DFT results

- K3Ce2TiSe6 (C2/m): r2SCAN+rVV10 formation energy -1.79 eV/atom
- CsSrUBr6 (P-31c): r2SCAN+U formation energy -2.07 eV/atom
- orthorhombic BiCr2IrO8 (#65): r2SCAN+U formation energy -1.58 eV/atom
- orthorhombic CH3Br (#36): r2SCAN+rVV10 formation energy -0.19 eV/atom
- monoclinic CaAu2GeSe2S2 (#5): r2SCAN+rVV10 formation energy -0.69 eV/atom
- monoclinic KHBr (#12): r2SCAN+rVV10 formation energy -1.28 eV/atom
- hexagonal Ba4RhAuZn2 (#187): r2SCAN+rVV10 formation energy -0.38 eV/atom
- monoclinic Ba2ZrSe4 (#11): r2SCAN+rVV10 formation energy -2.00 eV/atom
- monoclinic C12H10O2 (#14): r2SCAN+rVV10 formation energy 0.04 eV/atom
- monoclinic Rb3GaSe3 (#12): r2SCAN+rVV10 formation energy -1.26 eV/atom
- orthorhombic Ca3RhP2 (#62): DFT-r2SCAN formation energy -1.13 eV/atom
- orthorhombic Mg2Ag3In (#65): DFT-r2SCAN formation energy -0.17 eV/atom
- monoclinic Ca3Pd4Sn2 (#12): DFT-r2SCAN formation energy -0.77 eV/atom
- vistepite (Mn4SnH2Si4B2O18): r2SCAN+U formation energy -2.50 eV/atom
- triclinic LaTiO2N (#1): DFT-r2SCAN formation energy -2.96 eV/atom
- monoclinic Rb2Li2USe4 (#12): r2SCAN+rVV10 formation energy -1.55 eV/atom
- monoclinic Hg7P4Br6 (#14): r2SCAN+rVV10 formation energy -0.38 eV/atom
- Sc4FeGe8 (Pmm2): DFT-r2SCAN formation energy -0.48 eV/atom
- trigonal CaTiPt2Ga2 (#164): DFT-r2SCAN formation energy -0.93 eV/atom
- monoclinic VFe4Ga (#12): DFT-r2SCAN formation energy -0.10 eV/atom
- orthorhombic Ta3AlB4 (#47): DFT-r2SCAN formation energy -0.63 eV/atom
- tetragonal CaCuZn6 (#123): DFT-r2SCAN formation energy -0.13 eV/atom
- ScMnRuH6 (F-43m): DFT-r2SCAN formation energy -0.35 eV/atom
- hexagonal Li2TaVS4 (#187): DFT-r2SCAN formation energy -1.39 eV/atom